Calculated properties

At the LAK ΔSCF on r2SCAN geometries level, a Zn atom (neighbours O at 1.97, 2.00 and 2.01 Å; H at 1.72 Å; nearest metal Zn at 2.77 Å; 1.72 Å from the defect) at interstitial H (charge -1; as H on metal; nearest metals Zn at 1.7 Å, Zn at 1.8 Å, Ga at 3.0 Å, Ga at 3.0 Å and Zn at 3.2 Å) in non-crystalline InGaZnO4 (remark: not checked against measurements; a learned potential made the glass; usually not the lowest form at this charge; without the cell's charged background, about 0.2 eV higher per unit of positive charge) shows a Zn 2p core-level binding energy shift relative to the Zn average in the defect-free film of -0.04 eV.
At the HSE06 ΔSCF on r2SCAN geometries level, a Zn atom (with a share of the trapped electrons; neighbours O at 1.89 and 1.97 Å; nearest metal Ga at 2.37 Å; 2.52 Å from the defect) at an O vacancy holding one H (charge -1; as H on metal; the missing O was bonded to 2 Ga and 1 Zn; nearest metals Ga at 1.8 Å, Zn at 2.0 Å, Ga at 2.4 Å, Zn at 2.5 Å and Zn at 3.1 Å) in amorphous multicomponent oxide with In, Ga and Zn cations in a mole ratio of 1:3:6 (remark: not checked against measurements; a learned potential made the glass; it may ionize in a larger cell; metals trap two of the electrons, and in HSE06 such forms are almost never as stable as charge +1; without the cell's charged background, about 0.2 eV higher per unit of positive charge) shows a Zn 2p core-level binding energy shift relative to the Zn average in the defect-free film of -0.20 eV.
At the r2SCAN ΔSCF level, a Zn atom (neighbours O at 1.92, 1.96, 1.97 and 2.08 Å; nearest metal In at 2.89 Å; 2.33 Å from the defect) at interstitial H (charge +1; as a hydroxyl; nearest metals Zn at 2.3 Å, Zn at 2.4 Å, Zn at 2.5 Å, Zn at 2.6 Å and In at 2.7 Å) in amorphous In-Ga-Zn oxide (In:Ga:Zn = 1:1:4) (remark: not checked against measurements; a learned potential made the glass; without the cell's charged background, about 0.2 eV higher per unit of positive charge) shows a Zn 2p core-level binding energy shift relative to the Zn average in the defect-free film of 0.17 eV.
At the HSE06 ΔSCF on r2SCAN geometries level, a Zn atom (with a share of the trapped electrons; neighbours O at 1.94, 1.97 and 2.19 Å; nearest metal Ga at 2.37 Å; 2.88 Å from the defect) at interstitial H (charge -1; as a hydroxyl; nearest metals Ga at 2.4 Å, Ga at 2.4 Å, Ga at 2.4 Å, Ga at 2.5 Å and Ga at 2.8 Å) in amorphous In-Ga-Zn oxide (In:Ga:Zn = 1:4:1) (remark: not checked against measurements; a learned potential made the glass; it may ionize in a larger cell; metals trap two of the electrons, and in HSE06 such forms are almost never as stable as charge +1; without the cell's charged background, about 0.2 eV higher per unit of positive charge) shows a Zn 2p core-level binding energy shift relative to the Zn average in the defect-free film of -0.57 eV.